When a surface Al atom (bonded to 3 O, and to N of the adsorbate; 0.3 Å above the adsorbate-free surface's top heavy atom) beside intact adsorbed pyridine on clean (0001) face of Al2O3 in the alpha phase (θ = 0.73 nm⁻²) is calculated with r2SCAN+rVV10, the bond distance R(Al–O) is 1.72 Å and the Al–N bond length to the adsorbate is 1.95 Å. We ran LAK on r2SCAN geometries on an In atom (bonded to 6 O at 2.09 to 2.48 Å) in a-InGaZnO4 (low density, 4.75 g/cc) (non-defective cell, melt-quench realization 2) (remark: such values missed their lab check, which had only other elements; a learned potential made the glass) and found that its ¹¹⁵In quadrupole coupling C_Q (eQV_zz/h) is -211 MHz. We ran transition-state theory on HSE06-D3(BJ)//r2SCAN+rVV10 on the etch step *NH + HF(g) → F (on 1 Ga) + *NH-H (HF splitting its H-F bond) on GaN(10-10) with each surface Ga terminated by one F and each surface N by one H (0.99 nm² supercell) (remark: not checked against measurements) and found that its log10 of the reaction rate per free site in s⁻¹ from the gas phase at 1 Torr and 25 °C is -19.3, its log10 of the reaction rate per free site in s⁻¹ from the gas phase at 1 Torr and 250 °C is -10.0, its log10 of the reaction rate per free site in s⁻¹ from the gas phase at 1 Torr and 600 °C is -5.0, its log10(k/s⁻¹) for barrier crossing from the adsorbed state at 25 °C is -17.6, its log10(k/s⁻¹) for barrier crossing from the adsorbed state at 250 °C is -4.8 and its log10(k/s⁻¹) for barrier crossing from the adsorbed state at 600 °C is 2.0. We ran PBE0-D3(BJ)//ωB97X-D3(BJ) on gaseous RuCl2⁺ (quartet, cation of: ruthenium dichloride) and found that its quartet-to-sextet electronic energy change is 0.03 eV. When breakdown of CHCCH already adsorbed on tungsten (110) into CHC* and CH* is calculated with non-spin-polarized r2SCAN+rVV10//rev-vdW-DF2 in VASP (remark: the same calculation in rev-vdW-DF2 missed its lab check; these minima needn't be the lowest), the forward reaction barrier relative to the local minimum directly before the TS is 0.358 eV and the reverse barrier height measured from the first local minimum past the saddle point is 1.042 eV. We ran harmonic transition-state theory on RPBE//rev-vdW-DF2 on the elementary step *Al(acac)I → *Al(acac) + *I on the Al/Sc termination of Al3Sc(111) (acac: acetylacetonate) and found that its log10 of the rate constant of the forward reaction in s⁻¹ at 200 °C is 13.0, its log10 of the rate constant of the forward reaction in s⁻¹ at 300 °C is 13.1, its log10 of the rate constant of the forward reaction in s⁻¹ at 400 °C is 13.1 and its base-10 logarithm of the per-site reverse rate constant in s⁻¹ at 300 °C and unit coverages is 6.7. When HfCl4 adsorbed on a full inhibitor layer of acetic acid (bound by AcOH + OH* → C2H3O2* + H2O; 3.9 per nm²) on amorphous Ta2O5 with 4.7 OH per nm² (1.27 nm² cell) is calculated with r2SCAN+rVV10 (remark: not checked against measurements; one patch of a glass that a learned potential made; the slab has a lower form), the molecular ΔE_ads (negative for binding) is -1.78 eV. We ran DFT (r2SCAN) on the recoil ejection of Si from the surface of bare Si0.5Ge0.5(100), with buckled dimers (p(2×2)) (kick along the outward normal to the Si atom, which has 2 Si-Ge and 1 Si-Si bonds to the surface and lies 0.90 Å below the highest atom, 1.22 nm² cell at 0 K) (remark: on a coarse k-mesh that may miss the band edges) and found that its theoretical VBM–CBM gap of the slab before the recoil kick is 0.58 eV. We ran ωB97M-V//r2SCAN+rVV10 on the reaction Al* + 3 F* + 3 Hhfac(g) → Al(hfac)3(g) + 3 HF(g) at the added Al atom (originally bonded to 5 F) on (01-12) face of α-AlF3 after addition of one AlF3 formula unit (surface unit cell of 1.92 nm²) (remark: r2SCAN+rVV10 missed its lab check on which materials etch) and found that its total reaction energy per atom removed is 1.73 eV. We ran r2SCAN with HSE06 band edges + a hydrogenic model with r2SCAN's band mass on a substitutional Mo impurity at the In site (MoIn) in w-InN (remark: an unsure finite-size correction; less sure for a partly filled d or f shell; this method missed its lab check) and found that its (3+/2+) defect level above the top of the valence band is 0.63 eV, its (3+/2+) defect level below the bottom of the conduction band is 0.05 eV, its (2+/+) defect level above the top of the valence band is 0.66 eV, its (2+/+) defect level below the bottom of the conduction band is 0.02 eV, its (+/0) defect level above the top of the valence band is 0.67 eV and its (+/0) defect level below the bottom of the conduction band is 0.01 eV. When a surface Hf atom (bonded to 6 O, and to O of the adsorbate; 1.5 Å below the adsorbate-free surface's top heavy atom; one of 2 alike) beside the adsorbed product of the step O-H* + Hf(OtBu)4 → O-Hf(OtBu)3* + tBuOH on (-111)-oriented monoclinic HfO2 after surface hydroxylation (2.3 × 10¹⁴ terminal and 2.3 × 10¹⁴ bridging OH groups/cm²) (θ = 0.76 nm⁻²) is calculated with r2SCAN on r2SCAN+rVV10 geometries (remark: the product may have lower forms), the ground-state q_Bader(Hf) is 2.67 e, the Bader charge of Hf with the core hole (hole charge included) is 2.82 e and the max–min spread in initial-state Hf 4f7/2 chemical shifts among like atoms is 0.12 eV. When the TiN/o-Hf0.5Zr0.5O2/TiN stack in short circuit ((001)-oriented Pca2_1 film, Ti-terminated (111) electrodes) (6 cation monolayers, chemically ordered, rocksalt TiN epitaxially strained to the ferroelectric, atomically sharp interfaces, monodomain, P referenced to the Fm-3m fluorite phase) is calculated with r2SCAN+rVV10 (remark: the same calculation in HSE06 missed its lab check; the film is so thin that its interfaces distort its middle; the film became distorted at an interface), the EC − EF at the interface that the polarisation points away from is 0.80 eV, the Φn (P pointing toward the interface) is 0.45 eV, the φBp at the interface where P points from the electrode into the film is 3.72 eV and the hole Schottky barrier height with polarization pointing toward the interface is 4.07 eV. We ran DFT (r2SCAN) on N at a vacancy trap on the Al sublattice of TiAl (space group P4/mmm) (N adjacent to 1 Al and 4 Ti) (remark: run without spin, though r2SCAN would give the crystal moments; rough, from a coarse k-mesh) and found that its trace of the relaxation volume tensor is 0.2 Å3. We ran harmonic transition-state theory on optB88-vdW//rev-vdW-DF2 on the reaction HI* → H* + I* on Al/Ni-terminated NiAl(110) precovered with 10.7 O per nm² (0.94 nm² surface supercell) (remark: the same calculation in rev-vdW-DF2 missed its lab check on clean surfaces' barriers; the surface itself rearranges; the saddle is mainly another motion than the bond's breaking) and found that its base-10 logarithm of the per-site reverse rate constant in s⁻¹ at 300 °C and unit coverages is 2.0. We ran harmonic transition-state theory on optB88-vdW//rev-vdW-DF2 on the reaction CH3C* → CH2C* + H* on Al-terminated RuAl(100) (remark: the same calculation in rev-vdW-DF2 missed its lab check on barriers) and found that its log10 of the rate constant of the forward reaction in s⁻¹ at 200 °C is 6.8, its log10 of the rate constant of the forward reaction in s⁻¹ at 300 °C is 7.9, its log10 of the rate constant of the forward reaction in s⁻¹ at 400 °C is 8.6 and its base-10 logarithm of the per-site reverse rate constant in s⁻¹ at 300 °C and unit coverages is 8.2. When Al3Ir (space group P63/mmc) is calculated with DFT (r2SCAN) (remark: not checked against measurements; the lattice has imaginary phonons at 295 K in one or more functionals), the fraction of the Fermi surface area on open sheets is 53 % and the relative Fermi surface area of closed hole-like pockets is 47 %.